* Ca-doped polar orthorhombic HfO2 (Pca2₁) with Ca on 3.12% of cation sites and charge-compensating vacancies on 1.56% of O sites, (111) film at +3% biaxial strain, one quasi-random Hf31CaO63 cell, uniform polarization reversal through the tetragonal structure: DFT-LDA (remark: not checked against measurements; the tetragonal structure is no minimum here, so the path may pass by others) energy barrier to polarisation reversal, ΔEb 30.2 meV per formula unit, total energy change on polarization reversal with the dopant configuration frozen 6.2 meV per formula unit, spontaneous polarisation along c, taken as half the switched charge 43.0 μC cm⁻²
* amorphous In-Zn oxide (In:Zn = 1:2), Zn atom (neighbours O at 1.96, 1.96, 2.00 and 2.00 Å; H at 1.69 Å; nearest metal Zn at 2.96 Å; 1.69 Å from the defect) at interstitial H (charge 0; as H on metal; nearest metals Zn at 1.7 Å, In at 2.1 Å, In at 2.5 Å, Zn at 2.9 Å and Zn at 3.0 Å): LAK on r2SCAN geometries (remark: a learned potential made the glass; the structure isn't a minimum in HSE06; this form is never the stable one in HSE06) site-projected s spin magnetisation (PAW sphere) -0.014 electrons, p-electron spin moment of the atom within its PAW sphere -0.011 electrons, d spin density integrated over the atom's PAW sphere 0.101 electrons
* polar orthorhombic (Pca21) Hf0.5Zr0.5O2 with La on 12.5% of the cation sites, Si on 6.25% of the cation sites and compensating vacancies on 3.12% of the O sites, stress-free, one quasi-random Hf13Zr13La4Si2O62 cell: HSE06 on r2SCAN+rVV10 geometries (remark: not checked against measurements) calculated energy band gap (counting any defect levels) 5.31 eV
* aqueous cleavage of the Si-Cl bond of Si(OSiH3)(OH)2-Cl (a cluster model of SiO2 with leftover Cl) by acid hydrolysis with H3O⁺, 3 further explicit waters, etchant at 1 mol/L, associative path: ωB97M-V/C-PCM//B3LYP-D4 (remark: this method missed its lab check; probably too high, as the hydronium must stay beside the bond) Gibbs free energy barrier at 25 °C (largest rise from the reactants or any preceding minimum) 71.3 kJ/mol, log10 of the Eyring rate constant per bond (s⁻¹) at 25 °C and 1 M etchant 0.3
* wurtzite AlN in P63mc, K on Al's site, with the pure elements as reservoirs: r2SCAN with HSE06 band edges (remark: not converged with the cell's size; not checked against measurements) E_form (EF at midgap) 8.06 eV, stable charge state q at midgap EF -2 e
* N_O-F complex near the a-Al2O3/a-InGaZnO4 interface, 6.5 Å into the amorphous InGaZnO4 from interface 1: HISS (remark: one site in one model; includes a wider rearrangement of the stack; not checked against measurements) Eb(F) at constant q = +2 (vs. free F atom, Eb > 0 means bound) 2.55 eV, Eb(F) at constant q = 0 (vs. free F atom, Eb > 0 means bound) 4.17 eV
* CNH2* decomposition to CNH* + H* over Mo/N-terminated β-Mo2N(001): harmonic transition-state theory on RPBE//rev-vdW-DF2 (remark: the program warned about an electronic state) lg(k_rev/s⁻¹) at 300 °C, site-normalised, unit coverages 2.6
* electron-impact cracking of NbO(OH)2 gas to NbO(OH)⁺ + OH + 2e⁻: PBE0-D3(BJ)//ωB97X-D3(BJ) (remark: not checked against measurements) thermodynamic threshold energy at 0 K 12.54 eV
* zincblende Ge0.5Si0.5, substitutional In impurity at the Ge site (In_Ge), ordered model, charge -1: GGA-PBEsol separation between the indium atom and each of its 4 nearest silicon atoms 2.50 angstrom, In–Si bond-stretching force constant (4 nearest Si neighbours) 7.4 eV/Å²
* Sc2Ir5SiB2 in P4/mbm, r2SCAN structure: HSE06 + Boltzmann transport with a constant mean free path (remark: the same calculation in r2SCAN missed its lab check; so anisotropic that a polycrystal's value can lie far from the mean) ordinary Hall coefficient for B ∥ a and ωcτ ≪ 1 at 295 K (RH < 0 for electrons) -3.33 ×10⁻¹⁰ m³/C, ordinary Hall coefficient R0 in the low-field limit (T = 295 K, H ∥ c, negative for electrons) -13.0 ×10⁻¹⁰ m³/C, orientation-averaged normal Hall coefficient at 295 K (low field, negative for n-type conduction) -6.57 ×10⁻¹⁰ m³/C
* dissociative electron attachment to gas-phase MoHF2 yielding MoHF⁻ + F: CCSD(T)//ωB97X-D3(BJ) (remark: not checked against measurements) thermodynamic threshold energy at 0 K 4.03 eV
* amorphous InGaZnO4 with a low mass density of 5.53 g cm⁻³, O atom (bonded to 2 In and 1 Zn; 2.86 Å from the defect) at an O vacancy holding two H (charge +2; as one H on metal and a hydroxyl; the missing O was bonded to 2 In and 1 Zn; nearest metals In at 2.1 Å, In at 2.1 Å, Zn at 2.6 Å, Zn at 3.6 Å and Zn at 3.6 Å): HSE06 on r2SCAN geometries (remark: such values missed their lab check; a learned potential made the glass) ¹⁷O quadrupole coupling C_Q (eQV_zz/h) 4.35 MHz
* the gas-phase dissociative ionization e⁻ + ZrCl3(OMe) → ZrCl2(OMe) + Cl⁺ + 2 e⁻: CCSD(T)//ωB97X-D3(BJ) (remark: not checked against measurements) thermodynamic threshold energy at 0 K 17.89 eV
* amorphous indium gallium zinc oxide with an atomic ratio of In:Ga:Zn = 3:1:2, O atom (bonded to 2 Ga and 1 Zn; 3.24 Å from the defect) at an O vacancy (charge +2; the missing O was bonded to 2 In and 1 Ga; nearest metals Ga at 2.4 Å, In at 2.6 Å, Ga at 3.2 Å, In at 3.3 Å and Zn at 3.4 Å): r2SCAN meta-GGA (remark: such values missed their lab check; a learned potential made the glass) ¹⁷O quadrupole coupling C_Q (eQV_zz/h) 5.76 MHz, quadrupole asymmetry parameter η 0.13
* Gd in place of Zr at the 180° domain wall on (010) in polar orthorhombic (Pca21) ZrO2, with the tetragonal pattern reversed and the polar layers in register, which is locally Pbca, charge -1, defect at (0, 0, 0) of the non-polar parent's cell, one defect per 54 Å² of wall, wall moving with oxygen crossing the cation plane: r2SCAN+rVV10 (remark: not checked against measurements; uncorrected for its images' field, which can attract the wall) barrier to the wall stepping through the defect in the more favourable direction 0.700 eV, Ea for the wall step through the defect, harder direction 0.746 eV, overall energy barrier for the domain wall to pass the defect, easier direction 0.708 eV, overall activation energy for the domain wall to cross the defect, harder direction 0.756 eV
* Si42C10O64 model of amorphous silicon oxycarbide containing 9 at.% carbon and no hydrogen, one He atom: transition-state theory on rev-vdW-DF2 on r2SCAN+rVV10 geometries (remark: not checked against measurements; the glass is a bond-switching model; uncertain by an order of magnitude or more; a real film may be far more permeable; in some cells the top is approximate, as no saddle converged) log10 of the permeability coefficient in mol/(m·s·Pa) at infinite dilution and 25 °C, median over 5 simulation cells -15.8, log10 of the permeability coefficient in mol/(m·s·Pa) at infinite dilution and 200 °C, median over 5 simulation cells -14.7, log10 of the permeability coefficient in mol/(m·s·Pa) at infinite dilution and 400 °C, median over 5 simulation cells -14.1, log10 of the permeability coefficient in mol/(m·s·Pa) at infinite dilution and 900 °C, median over 5 simulation cells -13.5
* gas-phase dissociative electron attachment e⁻ + Rh(Me-amd)(C2H4) → Rh(Me-amd)⁻ + C2H4, Me-amd: N,N'-dimethylacetamidinato: r2SCAN-D4//ωB97X-D3(BJ) (remark: not checked against measurements; a ground state's spin is unsure) thermodynamic threshold energy at 0 K 1.75 eV
* m-Hf0.5Zr0.5O2 (space group P21/c) with substitutional Ga at 6.25% and Sc at 6.25% of cation sites plus charge-compensating vacancies at 3.12% of O sites, stress-free, one quasi-random Hf14Zr14Ga2Sc2O62 cell: DFT-LDA (remark: not checked against measurements) one third of the trace of the optical dielectric tensor 5.05
* gas-phase reaction Mo(acac)3 → Mo(acac)2(CH3) + CH3C(O)CHCO, acac: acetylacetonate: r2SCAN-D4//PBE0-D3(BJ) (remark: not checked against measurements) ΔrH(298 K) 311.3 kJ/mol
* gaseous PbCl2⁺, doublet, cation of: lead dichloride: ωB97X-D3(BJ) ω_harm (mode 1 of 3, numbered by increasing wavenumber) 212 cm⁻¹, ω_harm (mode 2 of 3, numbered by increasing wavenumber) 218 cm⁻¹, ω_harm (mode 3 of 3, numbered by increasing wavenumber) 341 cm⁻¹
* 4H-SiC in P63mc, O on C's site next to P on Si's site, in its lowest form at each charge: HSE06 hybrid DFT (remark: the pair may not be bound; not checked against measurements) trap level Et − Ev (3+/2+) 0.21 eV, pressure coefficient of ε(+3/+2) − EV 7 meV/GPa, pressure coefficient of the (+3/+2) transition level relative to the conduction band, as depth below the CBM -5 meV/GPa
* the reaction NiCp(NO)* + H* → Ni(NO)* + CpH* on Si-terminated NiSi2(111): RPBE//rev-vdW-DF2 (remark: this method puts whole depositions too far uphill) ΔEr (each adsorbed species calculated separately) -0.55 eV
* Chevrel-phase YMo6S8 in R-3, r2SCAN structure: r2SCAN meta-GGA Fermi velocity averaged over the Fermi surface 2.05 ×10⁵ m/s
* wurtzite AlN with Ca on 16.7% of the cation sites and Si on 16.7% of the cation sites, (0001) film at -1% biaxial strain, one quasi-random Al32Ca8Si8N48 cell: r2SCAN meta-GGA (remark: the same calculation in r2SCAN+rVV10 missed its lab check) high-frequency relative permittivity ε∞ perpendicular to c 4.45, ε∞ (E ∥ c) 4.59
* Mo_Ni defect 0.1 Å beneath the Ni/Si-terminated (010) surface of NiSi, axes b < a < c: r2SCAN+rVV10 on rescaled rev-vdW-DF2 geometries (remark: the same calculation in rev-vdW-DF2 missed its lab check on pure metals) substitution energy ΔE_sub (Mo source: solid Mo, Ni sink: bulk ferromagnetic Ni) 1.29 eV, E_seg (vs. equivalent site 5.0 Å deep, negative when this site is preferred) -0.53 eV
* reactant complex of the gas-phase reaction Zr(N(CH3)2)4 + SiH(NH2)3 → ZrH(N(CH3)2)3 + Si(NH2)3(N(CH3)2), singlet; second reactant: a molecular model of a hydride on nitride; surface modeled: silicon nitride: r2SCAN-D4//ωB97X-D3(BJ) (remark: not checked against measurements) H − H(separated reactants) at 298 K -47.6 kJ/mol
* gas-phase dissociative electron attachment e⁻ + Ru(cod)(CO)2 → Ru(cod)(CO)⁻ + CO, cod: 1,5-cyclooctadiene: r2SCAN-D4//ωB97X-D3(BJ) (remark: not checked against measurements) thermodynamic threshold energy at 0 K 1.07 eV
* hydrogen at an interstitial site near the interface of nitrided SiO2 with the polar basal faces of 4H-SiC, 3.5 Å into the amorphous SiO2 from interface 1, the Si face, (0001), of 4H-SiC against nitrided SiO2, bonded to 1 C at charge +1, bonded to 1 Si at charge -1: HISS (remark: one site in one model; its depth differs with its charge; the same calculation in HSE06 missed its lab check) effective U for charge state 0 -3.13 eV
* gas-phase dissociation CMe⁺ → C⁺ + CH3: ωB97M-V//ωB97X-D3(BJ) (remark: not checked against measurements) E_diss at 0 K 6.76 eV
* vacant N site near the boundary between SiO2 and GaN(1-100), 6.2 Å into the GaN from interface 2, at a site bonded to 4 Ga: HISS (remark: one site in one model; shallow levels aren't counted) equilibrium charge state with EF = E_VBM of GaN 3 e, stable charge state for the Fermi level at the GaN conduction band minimum -1 e
* hydrogen-terminated silicon (111) with one hydrogen atom on every surface atom, band of the Si-H stretch of SiH bonded to three Si (3 modes per cell) at the reacting site after the step Si-H* + MoO2Cl2 → Si-MoO2Cl* + HCl, 1.2 nm² cell: rev-vdW-DF2 (remark: not checked against measurements; the product may have lower forms) infrared intensity I⊥ (per cell, field perpendicular to the surface plane) 12 km/mol
* Ta(CH3OH)(CH3O)(NH) adsorbed on N-terminated ε-TaN(10-11): rev-vdW-DF2 (remark: this method missed its lab check) formation energy relative to Ta(s), CH4(g), H2O(g), NH3(g) and H2(g) -1.86 eV